Computed values

formula & symmetry & case & theory & remark & formation energy [eV per atom] & experimental value \\
\hline
Al2SiO5 & Cmcm & - & HSE & doubtful: it includes the strain energy of another functional's geometry & -2.96 & Al2SiO5 (phase not stated): formation enthalpy = -619.5 kcal/mol, or -3.358 eV/atom (298 K) \\
NiV2O6 & Amm2 & - & r2SCAN+rVV10 & - & -2.14 & - \\
Ca5Ag & C2/m, No. 12 & - & r²SCAN & - & -0.07 & - \\
Nb2PdSi2 & P4/mbm, No. 127 & - & vdW-DF2 & doubtful: it includes the strain energy of another functional's geometry & -0.27 & - \\
ZrMo2Se4Te2 & Cm & sheet, 1 layer & rVV10 & - & -0.47 & - \\
LaPt4 & I4/mmm & - & r²SCAN & - & -0.57 & - \\
CsClF2 & C2/m, No. 12 & - & HSE & - & -1.71 & - \\
NbO2I & Pnma, No. 62 & isolated sheet, 1 monolayer & r2SCAN+D3(BJ) & - & -2.31 & - \\